Computed values

Compound; Case; Method; Remark; H–Cl separation at the saddle point for the bond that forms [angstrom]; Mo–O separation at the saddle point for the bond that forms [angstrom]; d_TS(O–H) of the bond cleaved in the reaction [angstrom]; d_TS(Mo–Cl) of the bond cleaved in the reaction [angstrom]; TS imaginary frequency (lower bound) [1/cm]; Zero-point energy of the transition state less that of the separated reactants [eV]
hydroxylated rutile SnO2 (110) slab with 4.7 terminal OH/nm² and 4.7 bridging OH/nm²; reaction O-H* + MoOCl4 → O-MoOCl3* + HCl, 1.29 nm² cell; r2SCAN+rVV10; "other bonds change too; sensitive to the slab's thickness; the saddle covers only an earlier part of the step; the saddle covers only part of the step; the saddle may be that of another motion"; 1.91; 1.78; 1.02; 4.05; 41; -0.08